Simulation summary

compound; space group; system; theory; remark; result
aqueous [Ga(C2F3O2)(H2O)5]²⁺; -; "octahedral, singlet, ligand bound by 1 carboxyl O; ligand, in any protonation state: trifluoroacetate"; ωB97M-V/SMD//B3LYP-D4 with no outer waters; -; "Wiberg bond order between gallium and the coordinated carboxyl oxygen 0.46; WBI_min(Ga–OH2) 0.39; largest Ga–water Wiberg bond order 0.41"
zirconium trialuminide (Al3Zr); #221; Al self-interstitial; DFT-r2SCAN; this method missed its lab check on diffusion in compounds; "diffusion barrier 0.04 eV; activation energy for diffusion (formation + migration), stoichiometric crystal at 300 °C 3.43 eV"